r2SCAN + SOC run on potassium hexafluoroarsenate(V) (KAsF₆) (No. 148), electrons finished: absolute Seebeck coefficient S(T = 900 K) at doping level N = 1e+18 cm⁻³ = -625 μV/K, absolute Seebeck coefficient S(T = 900 K) at doping level N = 1e+19 cm⁻³ = -427 μV/K, absolute Seebeck coefficient S(T = 900 K) at doping level N = 1e+20 cm⁻³ = -235 μV/K, absolute Seebeck coefficient S(T = 900 K) at doping level N = 1e+21 cm⁻³ = -80 μV/K
HSE06 + SOC run on MgHg2Cd2Se5 (I-4m2), holes finished: absolute Seebeck coefficient S(T = 900 K) at doping level N = 1e+18 cm⁻³ = 547 μV/K, absolute Seebeck coefficient S(T = 900 K) at doping level N = 1e+19 cm⁻³ = 466 μV/K, absolute Seebeck coefficient S(T = 900 K) at doping level N = 1e+20 cm⁻³ = 274 μV/K, absolute Seebeck coefficient S(T = 900 K) at doping level N = 1e+21 cm⁻³ = 108 μV/K
HSE06 + SOC run on Ba₄C₄F₂MgN₈ (No. 14), holes finished: absolute Seebeck coefficient S(T = 900 K) at doping level N = 1e+18 cm⁻³ = 741 μV/K, absolute Seebeck coefficient S(T = 900 K) at doping level N = 1e+19 cm⁻³ = 543 μV/K, absolute Seebeck coefficient S(T = 900 K) at doping level N = 1e+20 cm⁻³ = 345 μV/K, absolute Seebeck coefficient S(T = 900 K) at doping level N = 1e+21 cm⁻³ = 149 μV/K
HSE06 + SOC run on Ba₂LaO₆Sb (No. 148), holes finished: absolute Seebeck coefficient S(T = 900 K) at doping level N = 1e+18 cm⁻³ = 884 μV/K, absolute Seebeck coefficient S(T = 900 K) at doping level N = 1e+19 cm⁻³ = 685 μV/K, absolute Seebeck coefficient S(T = 900 K) at doping level N = 1e+20 cm⁻³ = 487 μV/K, absolute Seebeck coefficient S(T = 900 K) at doping level N = 1e+21 cm⁻³ = 290 μV/K
r2SCAN + SOC run on Bi₂O₄Sr (No. 166), holes finished: absolute Seebeck coefficient S(T = 900 K) at doping level N = 1e+18 cm⁻³ = 789 μV/K, absolute Seebeck coefficient S(T = 900 K) at doping level N = 1e+19 cm⁻³ = 591 μV/K, absolute Seebeck coefficient S(T = 900 K) at doping level N = 1e+20 cm⁻³ = 393 μV/K, absolute Seebeck coefficient S(T = 900 K) at doping level N = 1e+21 cm⁻³ = 195 μV/K
HSE06 + SOC run on Cs₂HgSe₂ (No. 55), electrons finished: absolute Seebeck coefficient S(T = 900 K) at doping level N = 1e+18 cm⁻³ = -599 μV/K, absolute Seebeck coefficient S(T = 900 K) at doping level N = 1e+19 cm⁻³ = -403 μV/K, absolute Seebeck coefficient S(T = 900 K) at doping level N = 1e+20 cm⁻³ = -224 μV/K, absolute Seebeck coefficient S(T = 900 K) at doping level N = 1e+21 cm⁻³ = -103 μV/K
HSE06 + SOC run on La2ZrS5 (Pnma), electrons finished: absolute Seebeck coefficient S(T = 900 K) at doping level N = 1e+18 cm⁻³ = -593 μV/K, absolute Seebeck coefficient S(T = 900 K) at doping level N = 1e+19 cm⁻³ = -396 μV/K, absolute Seebeck coefficient S(T = 900 K) at doping level N = 1e+20 cm⁻³ = -207 μV/K, absolute Seebeck coefficient S(T = 900 K) at doping level N = 1e+21 cm⁻³ = -66 μV/K
r2SCAN + SOC run on 1T-platinum(IV) sulfide, holes (remark: The undoped crystal's own electrons and holes change the coefficient by 10 μV/K or more up to 10¹⁸ per cm³ at 600 K and up to 10¹⁹ at 900 K, and the second set's often at heavier doping and lower temperature too. Those values, of which some even have their sign reversed, hang on the gap, and on giving electrons and holes the same relaxation time. r2SCAN usually makes a gap too narrow. HSE06 gives these bands a gap of 1.30 eV) finished: absolute Seebeck coefficient S(T = 900 K) at doping level N = 1e+18 cm⁻³ = -53 μV/K, absolute Seebeck coefficient S(T = 900 K) at doping level N = 1e+19 cm⁻³ = 452 μV/K, absolute Seebeck coefficient S(T = 900 K) at doping level N = 1e+20 cm⁻³ = 367 μV/K, absolute Seebeck coefficient S(T = 900 K) at doping level N = 1e+21 cm⁻³ = 180 μV/K
r2SCAN + SOC run on Ba₂Ca₂SSb₂ (No. 139), holes (remark: The undoped crystal's own electrons and holes change the coefficient by 10 μV/K or more up to 10¹⁹ per cm³ at 900 K, and the second set's often at heavier doping and lower temperature too. Those values hang on the gap, and on giving electrons and holes the same relaxation time. r2SCAN usually makes a gap too narrow. HSE06 gives these bands a gap of 0.88 eV) finished: absolute Seebeck coefficient S(T = 900 K) at doping level N = 1e+18 cm⁻³ = 211 μV/K, absolute Seebeck coefficient S(T = 900 K) at doping level N = 1e+19 cm⁻³ = 403 μV/K, absolute Seebeck coefficient S(T = 900 K) at doping level N = 1e+20 cm⁻³ = 224 μV/K, absolute Seebeck coefficient S(T = 900 K) at doping level N = 1e+21 cm⁻³ = 75 μV/K
HSE06 + SOC run on AsGaGeS (No. 156), holes finished: absolute Seebeck coefficient S(T = 900 K) at doping level N = 1e+18 cm⁻³ = 588 μV/K, absolute Seebeck coefficient S(T = 900 K) at doping level N = 1e+19 cm⁻³ = 391 μV/K, absolute Seebeck coefficient S(T = 900 K) at doping level N = 1e+20 cm⁻³ = 202 μV/K, absolute Seebeck coefficient S(T = 900 K) at doping level N = 1e+21 cm⁻³ = 74 μV/K
r2SCAN + SOC run on PbBrCl (Pnma), holes finished: absolute Seebeck coefficient S(T = 900 K) at doping level N = 1e+18 cm⁻³ = 798 μV/K, absolute Seebeck coefficient S(T = 900 K) at doping level N = 1e+19 cm⁻³ = 600 μV/K, absolute Seebeck coefficient S(T = 900 K) at doping level N = 1e+20 cm⁻³ = 402 μV/K, absolute Seebeck coefficient S(T = 900 K) at doping level N = 1e+21 cm⁻³ = 206 μV/K
r2SCAN + SOC run on calcium metaniobate (CaNb₂O₆) (No. 12), electrons finished: absolute Seebeck coefficient S(T = 900 K) at doping level N = 1e+18 cm⁻³ = -747 μV/K, absolute Seebeck coefficient S(T = 900 K) at doping level N = 1e+19 cm⁻³ = -549 μV/K, absolute Seebeck coefficient S(T = 900 K) at doping level N = 1e+20 cm⁻³ = -354 μV/K, absolute Seebeck coefficient S(T = 900 K) at doping level N = 1e+21 cm⁻³ = -176 μV/K
HSE06 + SOC run on Ba₃O₉SrTa₂ (No. 194), electrons finished: absolute Seebeck coefficient S(T = 900 K) at doping level N = 1e+18 cm⁻³ = -765 μV/K, absolute Seebeck coefficient S(T = 900 K) at doping level N = 1e+19 cm⁻³ = -567 μV/K, absolute Seebeck coefficient S(T = 900 K) at doping level N = 1e+20 cm⁻³ = -370 μV/K, absolute Seebeck coefficient S(T = 900 K) at doping level N = 1e+21 cm⁻³ = -180 μV/K
HSE06 + SOC run on F₃Mg₃N (No. 221), electrons finished: absolute Seebeck coefficient S(T = 900 K) at doping level N = 1e+18 cm⁻³ = -520 μV/K, absolute Seebeck coefficient S(T = 900 K) at doping level N = 1e+19 cm⁻³ = -324 μV/K, absolute Seebeck coefficient S(T = 900 K) at doping level N = 1e+20 cm⁻³ = -145 μV/K
HSE06 + SOC run on CCl₄CuGaO (No. 2), electrons finished: absolute Seebeck coefficient S(T = 900 K) at doping level N = 1e+18 cm⁻³ = -736 μV/K, absolute Seebeck coefficient S(T = 900 K) at doping level N = 1e+19 cm⁻³ = -538 μV/K, absolute Seebeck coefficient S(T = 900 K) at doping level N = 1e+20 cm⁻³ = -340 μV/K, absolute Seebeck coefficient S(T = 900 K) at doping level N = 1e+21 cm⁻³ = -147 μV/K
r2SCAN + SOC run on CaZn(SO4)2 (C2/m), electrons finished: absolute Seebeck coefficient S(T = 900 K) at doping level N = 1e+18 cm⁻³ = -561 μV/K, absolute Seebeck coefficient S(T = 900 K) at doping level N = 1e+19 cm⁻³ = -364 μV/K, absolute Seebeck coefficient S(T = 900 K) at doping level N = 1e+20 cm⁻³ = -178 μV/K